With r²SCAN+rVV10, we obtain for Ba2HfO4 [I4/mmm] a volumetric mass density of 7.42 g/cm^3, an energy above the convex hull of competing phases of -9 meV atom⁻¹ and a cohesion energy of 6.71 eV atom⁻¹. With DFT-r2SCAN, we obtain for RaAl$_4$O$_7$ [Pnma] a volumetric mass density of 4.49 g/cm^3, an energy above the convex hull of competing phases of 19 meV atom⁻¹ and a cohesion energy of 6.26 eV atom⁻¹. With r²SCAN+rVV10, we obtain for Ruddlesden-Popper Ba$_2$ZrO$_4$ a volumetric mass density of 6.08 g/cm^3, an energy above the convex hull of competing phases of -8 meV atom⁻¹ and a cohesion energy of 6.57 eV atom⁻¹. With DFT-r2SCAN, we obtain for InGa2AlO6 [C2/c] a volumetric mass density of 5.69 g/cm^3, an energy above the convex hull of competing phases of 38 meV atom⁻¹ and a cohesion energy of 5.17 eV atom⁻¹. With r²SCAN+rVV10, we obtain for Sr$_5$CrN$_5$ [C2/m] a volumetric mass density of 4.02 g/cm^3, an energy above the convex hull of competing phases of 5 meV atom⁻¹ and a cohesion energy of 4.43 eV atom⁻¹. Calculations on In$_2$Se$_5$ [C2/m] with r²SCAN+rVV10 yield a volumetric mass density of 5.44 g/cm^3, an energy above the convex hull of competing phases of 55 meV atom⁻¹ and a cohesion energy of 3.11 eV atom⁻¹. With r²SCAN+rVV10, we obtain for BaGeTeO$_6$ [P312] a volumetric mass density of 5.51 g/cm^3, an energy above the convex hull of competing phases of -51 meV atom⁻¹ and a cohesion energy of 4.90 eV atom⁻¹. Calculations on Ge$_2$Te$_3$ [P$\bar{1}$] with DFT-r2SCAN yield a volumetric mass density of 4.70 g/cm^3, an energy above the convex hull of competing phases of 14 meV atom⁻¹ and a cohesion energy of 2.96 eV atom⁻¹. Calculations on Ti$_4$GaN$_2$ [P6$_3$/mmc] with DFT-r2SCAN yield a volumetric mass density of 5.41 g/cm^3, a cohesion energy of 5.81 eV atom⁻¹ and a N(E$_F$) of 0.737 per eV per atom. Calculations on Mg$_2$PdIn [F$\bar{4}$3m] with DFT-r2SCAN yield a volumetric mass density of 6.14 g/cm^3, an energy above the convex hull of competing phases of 63 meV atom⁻¹, a cohesion energy of 2.88 eV atom⁻¹ and a N(E$_F$) of 0.23 per eV per atom. With r²SCAN+U, we obtain for IrVO$_5$ [Pnma] a volumetric mass density of 5.72 g/cm^3, an energy above the convex hull of competing phases of 55 meV atom⁻¹ and a N(E$_F$) of 0.27 per eV per atom. Calculations on K2ZnO2 [Ibam] with DFT-r2SCAN yield a volumetric mass density of 3.49 g/cm^3, an energy above the convex hull of competing phases of -18 meV atom⁻¹ and a cohesion energy of 3.25 eV atom⁻¹. In the lab, K2ZnO2 (Ibam) shows a density of 3.36 g/cm³ (single crystal, directly measured, not X-ray). Calculations on Fe$_3$Ir [Fm$\bar{3}$m] with DFT-r2SCAN yield a volumetric mass density of 11.77 g/cm^3, an energy above the convex hull of competing phases of 7 meV atom⁻¹, a cohesion energy of 5.43 eV atom⁻¹ and a N(E$_F$) of 0.29 per eV per atom. Calculations on NaSc3Se4 [P63/mmc] with DFT-r2SCAN yield a volumetric mass density of 4.52 g/cm^3, an energy above the convex hull of competing phases of 24 meV atom⁻¹, a cohesion energy of 4.72 eV atom⁻¹ and a N(E$_F$) of 0.46 per eV per atom. With DFT-r2SCAN, we obtain for BaCu$_3$O$_4$ [Cmmm] a volumetric mass density of 5.45 g/cm^3, an energy above the convex hull of competing phases of 11 meV atom⁻¹ and a cohesion energy of 4.44 eV atom⁻¹. With DFT-r2SCAN, we obtain for β-Mn-type W$_3$Al$_2$C a volumetric mass density of 12.74 g/cm^3, an energy above the convex hull of competing phases of 112 meV atom⁻¹, a cohesion energy of 6.49 eV atom⁻¹ and a N(E$_F$) of 0.46 per eV per atom. With DFT-r2SCAN, we obtain for GeO2 [Fdd2] a volumetric mass density of 3.79 g/cm^3, an energy above the convex hull of competing phases of 128 meV atom⁻¹ and a cohesion energy of 4.88 eV atom⁻¹. Measurements on GeO2 (amorphous, vitreous) find a density of 3.637 g/cm³ (298 K). Measurements on GeO2 (phase not stated) find a cohesive energy of 5.01 eV per atom (heats of formation). With DFT-r2SCAN, we obtain for Sc$_2$RuIn [P4/mmm] a volumetric mass density of 6.57 g/cm^3, an energy above the convex hull of competing phases of -30 meV atom⁻¹, a cohesion energy of 4.84 eV atom⁻¹ and a N(E$_F$) of 0.31 per eV per atom. Calculations on CdZn4Se4S [R3m] with r²SCAN+rVV10 yield a volumetric mass density of 5.23 g/cm^3, an energy above the convex hull of competing phases of 17 meV atom⁻¹ and a cohesion energy of 3.01 eV atom⁻¹. Calculations on CoRu4Si [P4/mmm] with DFT-r2SCAN yield a volumetric mass density of 10.55 g/cm^3, an energy above the convex hull of competing phases of 158 meV atom⁻¹, a cohesion energy of 5.83 eV atom⁻¹ and a N(E$_F$) of 0.79 per eV per atom. With DFT-r2SCAN, we obtain for MgSiO$_3$ [Pm$\bar{3}$m] a volumetric mass density of 3.91 g/cm^3, an energy above the convex hull of competing phases of 478 meV atom⁻¹ and a cohesion energy of 5.56 eV atom⁻¹. When MgSiO3 (phase not stated) is measured, the density is 3.192 g/cm³ (298 K). Calculations on Li$_5$InS$_4$ [P2$_1$/m] with r²SCAN+rVV10 yield a volumetric mass density of 2.63 g/cm^3, an energy above the convex hull of competing phases of 40 meV atom⁻¹ and a cohesion energy of 3.62 eV atom⁻¹. Calculations on AgCu2SbS4 [I-42m] with DFT-r2SCAN yield a volumetric mass density of 4.83 g/cm^3, an energy above the convex hull of competing phases of 18 meV atom⁻¹ and a cohesion energy of 3.39 eV atom⁻¹. With DFT-r2SCAN, we obtain for Ce$_3$Pt$_4$ [R$\bar{3}$] a volumetric mass density of 12.83 g/cm^3, an energy above the convex hull of competing phases of 4 meV atom⁻¹, a cohesion energy of 6.13 eV atom⁻¹ and a N(E$_F$) of 1.30 per eV per atom.